First-principles data

DFT-LDA predicts that YSc2Hf3Ir6 (Immm, #71) (remark: doubtful: it includes the strain energy of another functional's geometry) has a mixing enthalpy with respect to I4/mmm ScHfIr2 and I4/mmm YHfIr2 of 4.606 meV/atom.